First-principles data

[transition-state theory on RPBE with r²SCAN+rVV10's prefactor] adsorbed Mo monomer on W(110) stretched biaxially by 1.5% (remark: not checked against measurements): hop frequency per pathway in the easiest direction at 25 °C = 0.072 s⁻¹, hop frequency per pathway in the easiest direction at 100 °C = 36 s⁻¹, hop frequency per pathway in the easiest direction at 250 °C = 43000 s⁻¹, hop frequency per pathway in the easiest direction at 400 °C = 2.2e+06 s⁻¹
[transition-state theory on r²SCAN+rVV10 with rev-vdW-DF2's prefactor] single Fe adatom on the bare Ti termination of TiN(111) (remark: this method missed its lab check on barriers; functionals disagree on its spin; the slab's magnetism may be an artefact; only a scale, as the barrier is under 3 kT): hop frequency per pathway in the easiest direction at 250 °C = 1.3e+11 s⁻¹, hop frequency per pathway in the easiest direction at 400 °C = 2.4e+11 s⁻¹
[transition-state theory on r²SCAN+rVV10 with RPBE's prefactor] Cu monomer on Co(0001) with a quarter of the first-layer atoms replaced by Pd (remark: not checked against measurements; the added element's arrangement is assumed): hop frequency per pathway in the easiest direction at 25 °C = 1.7e+06 s⁻¹, hop frequency per pathway in the easiest direction at 100 °C = 2.7e+07 s⁻¹, hop frequency per pathway in the easiest direction at 250 °C = 6.4e+08 s⁻¹, hop frequency per pathway in the easiest direction at 400 °C = 3.7e+09 s⁻¹
[transition-state theory on PBEsol] Mo monomer on Cu(100) with a quarter of the first-layer atoms replaced by Ti (remark: not checked against measurements; the search for paths was incomplete; the adatom is metastable, as it's lower once it enters or rearranges the surface; a saddle lies slightly off the traced path; the added element's arrangement is assumed; the prefactor is assumed, and may be tenfold off): hop frequency per pathway in the easiest direction at 25 °C = 13 s⁻¹, hop frequency per pathway in the easiest direction at 100 °C = 3600 s⁻¹, hop frequency per pathway in the easiest direction at 250 °C = 2.4e+06 s⁻¹, hop frequency per pathway in the easiest direction at 400 °C = 9.4e+07 s⁻¹
[transition-state theory on rev-vdW-DF2] one H atom adsorbed on bare β-Mo2N-type tetragonal W2N(001) (remark: the same calculation in r2SCAN+rVV10 missed its lab check on barriers; the surface is metastable, as it has a lower form): hop frequency per pathway in the easiest direction at 25 °C = 1.2e+08 s⁻¹, hop frequency per pathway in the easiest direction at 100 °C = 1.2e+09 s⁻¹, hop frequency per pathway in the easiest direction at 250 °C = 1.7e+10 s⁻¹, hop frequency per pathway in the easiest direction at 400 °C = 7.9e+10 s⁻¹
[transition-state theory on RPBE] Pt_1 on Ni(111) (remark: the same calculation in r2SCAN+rVV10 missed its lab check on barriers): hop frequency per pathway in the easiest direction at 25 °C = 5.8e+10 s⁻¹
[transition-state theory on HSE06//r²SCAN+rVV10 with r²SCAN+rVV10's prefactor] single aluminum adatom on the silicon (100)-(2×1) surface with one hydrogen atom bonded to every dimer atom (remark: the same calculation in r2SCAN+rVV10 missed its lab check on barriers; may depend on the cell and k-mesh): hop frequency per pathway in the easiest direction at 25 °C = 5.3e+10 s⁻¹, hop frequency per pathway in the easiest direction at 100 °C = 1.2e+11 s⁻¹
[transition-state theory on RPBE with PBEsol's prefactor] Ti(0001) with a single Ti adatom (remark: the same calculation in r2SCAN+rVV10 missed its lab check on barriers; only a scale, as the barrier is under 3 kT): hop frequency per pathway in the easiest direction at 100 °C = 9.8e+10 s⁻¹, hop frequency per pathway in the easiest direction at 250 °C = 2e+11 s⁻¹, hop frequency per pathway in the easiest direction at 400 °C = 3e+11 s⁻¹
[transition-state theory on PBEsol with r²SCAN+rVV10's prefactor] a single Cu adatom on Mo(110) with Pb in a quarter of its top layer (remark: not checked against measurements; the added element's arrangement is assumed): hop frequency per pathway in the easiest direction at 25 °C = 0.92 s⁻¹, hop frequency per pathway in the easiest direction at 100 °C = 360 s⁻¹, hop frequency per pathway in the easiest direction at 250 °C = 320000 s⁻¹, hop frequency per pathway in the easiest direction at 400 °C = 1.4e+07 s⁻¹
[transition-state theory on PBEsol] a single F adatom on monolayer MoS2 (remark: the same calculation in r2SCAN+rVV10 missed its lab check on barriers; the prefactor is assumed, and may be tenfold off): hop frequency per pathway in the easiest direction at 25 °C = 2300 s⁻¹, hop frequency per pathway in the easiest direction at 100 °C = 230000 s⁻¹, hop frequency per pathway in the easiest direction at 250 °C = 4.6e+07 s⁻¹, hop frequency per pathway in the easiest direction at 400 °C = 9.3e+08 s⁻¹
[transition-state theory on PBEsol with r²SCAN+rVV10's prefactor] H_1 on Pt(111) (remark: the same calculation in r2SCAN+rVV10 missed its lab check on barriers; only a scale, as the barrier is under 3 kT): hop frequency per pathway in the easiest direction at 100 °C = 1e+12 s⁻¹, hop frequency per pathway in the easiest direction at 250 °C = 2.1e+12 s⁻¹, hop frequency per pathway in the easiest direction at 400 °C = 3.2e+12 s⁻¹
[transition-state theory on rev-vdW-DF2 with r²SCAN+rVV10's prefactor] a single Ru adatom on bare β-Si3N4(0001) (remark: the same calculation in r2SCAN+rVV10 missed its lab check on barriers; assumes that the spin changes freely along the path; the surface is metastable, as it has a lower form): hop frequency per pathway in the easiest direction at 25 °C = 5.5e-25 s⁻¹, hop frequency per pathway in the easiest direction at 100 °C = 1.4e-17 s⁻¹, hop frequency per pathway in the easiest direction at 250 °C = 3.9e-09 s⁻¹, hop frequency per pathway in the easiest direction at 400 °C = 0.00019 s⁻¹
[transition-state theory on PBEsol with r²SCAN+rVV10's prefactor] adsorbed Cu monomer on Ta(110) stretched biaxially by 3% (remark: not checked against measurements): hop frequency per pathway in the easiest direction at 25 °C = 910000 s⁻¹, hop frequency per pathway in the easiest direction at 100 °C = 1.5e+07 s⁻¹, hop frequency per pathway in the easiest direction at 250 °C = 3.6e+08 s⁻¹, hop frequency per pathway in the easiest direction at 400 °C = 2.1e+09 s⁻¹
[transition-state theory on RPBE with PBEsol's prefactor] a single Cu adatom on Rh(111) with a quarter monolayer of C (remark: not checked against measurements; the added element's arrangement is assumed): hop frequency per pathway in the easiest direction at 25 °C = 7.1e+06 s⁻¹, hop frequency per pathway in the easiest direction at 100 °C = 9.6e+07 s⁻¹, hop frequency per pathway in the easiest direction at 250 °C = 1.9e+09 s⁻¹, hop frequency per pathway in the easiest direction at 400 °C = 9.7e+09 s⁻¹
[transition-state theory on r²SCAN+rVV10] one Au atom adsorbed on bare NiSi(010) (Pnma, b < a and b < c) (remark: this method missed its lab check on barriers; the thin slab distorts; the surface is metastable, as it has a lower form; only a scale, as the barrier is under 3 kT): hop frequency per pathway in the easiest direction at 400 °C = 1e+11 s⁻¹
[transition-state theory on PBEsol] a single Cu adatom on Ru(0001) with Ag in a quarter of its top layer (remark: not checked against measurements; the added element's arrangement is assumed): hop frequency per pathway in the easiest direction at 25 °C = 14000 s⁻¹, hop frequency per pathway in the easiest direction at 100 °C = 630000 s⁻¹, hop frequency per pathway in the easiest direction at 250 °C = 4.7e+07 s⁻¹, hop frequency per pathway in the easiest direction at 400 °C = 5.2e+08 s⁻¹